First-principles data

alpha-Al2O3 (R-3c), Pt on Al's site, charge -1, spin 1, about C3 symmetry, nucleus: Al with 6 O at 1.84 to 2.01 Å, 2.81 Å from the atom with the most spin, mean of 3 alike
functional: HSE06
quadrupole coupling eQVzz/h of ²⁷Al: -1.88 MHz
field-gradient asymmetry η: 0.40
net spin on the atom (in its Voronoi cell): -0.003 electrons
net s spin on the atom (in its PAW sphere): -0.001 electrons
net p spin on the atom (in its PAW sphere): -0.001 electrons
net d spin on the atom (in its PAW sphere): -0.001 electrons

2H-aluminium nitride, Ta dopant on an Al site (TaAl), charge -1, spin 3/2, about Cs symmetry, nucleus: Al with 4 N at 1.86 to 1.95 Å, 2.93 Å from the atom with the most spin, mean of 2 alike
functional: DD-PBE0 on HSE06 geometries
remark: sensitive to the k-mesh
quadrupole coupling eQVzz/h of ²⁷Al: -4.85 MHz
net spin on the atom (in its Voronoi cell): 0.140 electrons

4H-carborundum, Al–Sc defect pair (AlSi–ScSi), 4H polytype, charge -1, spin 1/2, on the hexagonal site of Si and the quasi-cubic site of Si, about Cs symmetry, nucleus: Al with 4 C at 1.95 to 1.99 Å, part of the defect, 1.99 Å from the atom with the most spin
functional: PBEsol on HSE06 geometries
quadrupole coupling eQVzz/h of ²⁷Al: 5.15 MHz
net spin on the atom (in its Voronoi cell): 0.011 electrons

hafnium zirconate (HfZrO4) (Pc), Al–H defect pair (Al_Hf–H_i), polar orthorhombic phase, Hf and Zr in alternate (001) planes, charge +1, spin 1/2, about C1 symmetry, nucleus: Al with 6 O at 1.86 to 2.14 Å and 1 H at 2.13 Å, part of the defect, 2.14 Å from the atom with the most spin
functional: HSE06
remark: a lower, rearranged state exists
quadrupole coupling eQVzz/h of ²⁷Al: 4.50 MHz
field-gradient asymmetry η: 0.66
net spin on the atom (in its Voronoi cell): -0.005 electrons
net s spin on the atom (in its PAW sphere): -0.002 electrons
net p spin on the atom (in its PAW sphere): -0.002 electrons
net d spin on the atom (in its PAW sphere): -0.001 electrons